{"compound": "YbSiTe3", "space_group": "R-3", "method": "r2SCAN+rVV10", "layer thickness between outermost nuclei [Å]": 4.02, "layer spacing in the crystal [Å]": 6.98, "shortest contact between layers [Å]": 4.01}